[r2SCAN meta-GGA] Sc₅GaN₆(010) (space group C2/m, no. 12), slab thickness = 9.4 Å: surface energy σ = 2.74 J m⁻²
[r2SCAN+D3(BJ)] TaRuRhGe (space group I-4m2), (100) surface, 6.0 Å film: surface energy σ = 2.91 J m⁻²
[r2SCAN meta-GGA] Sc₃As₂S(010) (space group Immm, no. 71), slab thickness = 10.7 Å: surface energy σ = 0.68 J m⁻²
[MEAM (force field)] MnCo4Ni8 (space group C2/m), (100) surface, 3.9 Å film: surface energy σ = 2.03 J m⁻²
[HSE06 hybrid DFT] CsPbTlBr6 (space group P312), (11-20) surface, 11.3 Å film: surface energy σ = 0.07 J m⁻²
[DFT (PBEsol)] Pb₃Sn₂STe₄(112̄0) (space group R3m, no. 160), slab thickness = 8.9 Å: surface energy σ = 0.31 J m⁻²
[r2SCAN meta-GGA] Ag₂CrGaF₈(010) (space group Cmmm, no. 65), slab thickness = 3.8 Å: surface energy σ = 0.15 J m⁻²
[DFT (PBEsol)] Mo₃Ru₅(112̄0) (space group P6̄m2, no. 187), slab thickness = 6.8 Å: surface energy σ = 3.21 J m⁻²
[optPBE-vdW] Hf₄SnC₂Se(112̄0) (space group P6̄m2, no. 187), slab thickness = 5.0 Å (remark: doubtful: it includes the strain energy of another functional's geometry): surface energy σ = 2.12 J m⁻²
[DFT (PBEsol)] CsPO2H2 (space group Pnma), (001) surface, 11.9 Å film: surface energy σ = 0.09 J m⁻²
[HISS+SOC] Rh₂In₂Sn(101̄0) (space group P3̄m1, no. 164), slab thickness = 7.7 Å (remark: doubtful: it includes the strain energy of another functional's geometry): surface energy σ = 1.46 J m⁻²
[DFT (PBEsol)] SrCa3Cu4 (space group P3m1), (11-20) surface, 4.2 Å film: surface energy σ = 0.79 J m⁻²
[r2SCAN+rVV10] TiNi₄Al₅(110) (space group P4/mmm, no. 123), slab thickness = 4.0 Å (remark: doubtful: it includes the strain energy of another functional's geometry): surface energy σ = 1.96 J m⁻²
[PET-OMat-S (machine-learned potential)] Au2Cu3In (space group P-62m), (10-10) surface, 12.7 Å film (remark: doubtful: the cells may differ in a second way, such as a distortion that only some of them made, so their differences needn't come from the stated change): surface energy σ = 0.92 J m⁻²
[r2SCAN meta-GGA] ScSbO4 (space group P21/c), (001) surface, 7.9 Å film: surface energy σ = 1.56 J m⁻²
[HSE06 hybrid DFT] Hf₂Au₈Zn(001) (space group Immm, no. 71), slab thickness = 19.0 Å (remark: doubtful: it includes the strain energy of another functional's geometry): surface energy σ = 1.47 J m⁻²
[r2SCAN meta-GGA] V7Si (space group I4/mmm), (100) surface, 8.4 Å film: surface energy σ = 2.61 J m⁻²
[BLYP] Hf₂VPt(110) (space group P4/mmm, no. 123), slab thickness = 9.2 Å (remark: doubtful: it includes the strain energy of another functional's geometry): surface energy σ = 1.46 J m⁻²
[r2SCAN+D3(BJ)-ATM] TiTaNb2N4 (space group P4mm), (110) surface, 4.3 Å film: surface energy σ = 1.62 J m⁻²
[HSEsol] MnNiN₂(110) (space group I4̄2d, no. 122), slab thickness = 6.0 Å (remark: doubtful: it includes the strain energy of another functional's geometry): surface energy σ = 1.34 J m⁻²
[r2SCAN meta-GGA] BaIrIn₂(110) (space group Cmcm, no. 63), slab thickness = 4.1 Å: surface energy σ = 0.76 J m⁻²
[r2SCAN meta-GGA] perovskite CaHfS₃(100), slab thickness = 7.0 Å: surface energy σ = 0.70 J m⁻²
[HISS+SOC] SrCo₂N₂(100) (space group I4/mcm, no. 140), slab thickness = 12.0 Å (remark: doubtful: it includes the strain energy of another functional's geometry): surface energy σ = 1.64 J m⁻²
[HSE06 hybrid DFT] LaNi2Ga (space group P63/mmc), (10-10) surface, 14.4 Å film (remark: doubtful: it includes the strain energy of another functional's geometry): surface energy σ = 1.57 J m⁻²